{"formula": "CF2O* → CF2* + O* on Ir(111)", "xc": "r2SCAN+rVV10//rev-vdW-DF2", "remark": "the same calculation in rev-vdW-DF2 missed its lab check", "energy barrier for the surface reaction from the adsorbed initial state [eV]": 0.85, "apparent activation energy relative to the gas-phase reactant [eV]": 0.08}
{"formula": "clean W(110) vs. a-Si3N4, σ(NH2) = 4.3 nm⁻², σ(NH) = 4.3 nm⁻²", "case": "initial uptake of trichloro(cyclopentadienyl)hafnium after the inhibitor acetylacetone (enol) (100 Pa; a layer with a one-molecule gap in each cell wherever it stays), precursor partial pressure 10 Pa", "xc": "transition-state theory on optB88-vdW//r2SCAN+rVV10 (no better than guessing on published processes)", "remark": "r2SCAN+rVV10 missed its lab check on sticking probabilities; first steps on ideal surfaces, not a film's selectivity; one patch of a glass that a learned potential made; the limits are for a further step that takes 1 s or no time; the slab has a lower form; this approach missed its lab check on selectivity; uptake on W(110) may be too high", "lower bound on log10(r_uptake on W(110) / r_uptake on Si3N4) at 350 °C": 13.1, "upper limit of log10 of the uptake rate on W(110) over that on Si3N4 at 350 °C": 16.7}
{"formula": "(3 1 0) antiphase domain boundary with translation vector 1/2[1 -1 1] in RhAl with the CsCl structure", "xc": "DFT (r2SCAN)", "excess volume divided by interface area, δV [Å]": 0.26, "shortest aluminum-aluminum distance [Å]": 2.79, "nearest-neighbor Al-Rh distance (shortest) [Å]": 2.45, "shortest rhodium-rhodium distance [Å]": 2.83}
{"formula": "gas-phase dissociation SiMeI → SiI + CH3", "xc": "ωB97M-V//ωB97X-D3(BJ)", "remark": "not checked against measurements", "bond dissociation energy D_0 [eV]": 3.11}